| compound | space group | case | lab value | functional | remark | result |
|---|---|---|---|---|---|---|
| Sr₄Ti₃GeO₁₂ | Im3̄m, cubic | (100) surface plane | - | r2SCAN | - | surface energy per unit area 1.58 J/m2 |
| Ga2Si2O7 | P21/c | carriers: electrons | - | HSE06 | - | HSE06 electron effective mass along the lightest direction 0.38 m_e; effective mass m* of electrons along the axis of largest mass from the HSE06 hybrid functional 0.46 m_e; assured DOS mass md* for electrons from HSE06 0.41 m_e; electron complexity factor (HSE06) 1; assured Nv*K* for electrons (HSE06) 1; minimum same-k energy spacing from the lowest conduction band to the next near the conduction band minimum in HSE06 1.67 eV |
| Ti3Nb2O10 | P42/mnm | - | - | r2SCAN+U | - | maximum on-site magnetic moment 0.63 Bohr magnetons; μ0M 0.00 T; ferromagnetic stabilization energy relative to the lowest competing magnetic order -4 meV per magnetic atom |
| gallium arsenide GaAs | Pnma, orthorhombic | (011) surface plane | GaAs (F-43m): surface energy 0.76 J/m² (single crystal, (110) face, double cantilever beam) | r2SCAN+rVV10 | - | surface energy per unit area 0.55 J/m2 |
| Cu₅CdSi₈O₂₀(OH)₄ | P1̄, triclinic | - | - | r2SCAN+U+rVV10 | the magnetic order is undecided | ferromagnetic stabilization energy relative to the lowest competing magnetic order -9 meV per magnetic atom |
| yttrium cobalt osmium silicide Y₂CoOs₃Si₄ | C222, orthorhombic | - | - | r2SCAN | - | elastic shear modulus 94 GPa; tensile modulus 239 GPa |
| intermetallic AuZnAl | F4̄3m, cubic | H interstitial defect | - | r2SCAN | - | volume change on inserting one H atom 1.6 Å³; M_tot(host cell + one H atom) − M_tot(host cell) 0.00 Bohr magnetons |
| calcium gold antimonide Ca₂AuSb | Fm3̄m, cubic | - | - | r2SCAN | - | D_calc 6.31 g/cm^3; energy relative to competing phases 48 meV atom⁻¹; E_coh 3.56 eV per atom |
| CuHgBeAlTe4 | Pc | - | - | r2SCAN+rVV10 | - | total magnetic moment per atom 0.00 μB/atom |
| SrCaRu₂Al₂B | I4mm, tetragonal | (001) surface plane | - | r2SCAN | - | surface energy per unit area 0.39 J/m2 |
| ScAsO3 | R-3 | - | - | r2SCAN | - | optical dielectric constant calculated with r2SCAN 3.67 |
| Sr4As2Se | I-42d | - | - | r2SCAN | - | mean atomic volume 30.2 Å³ per atom |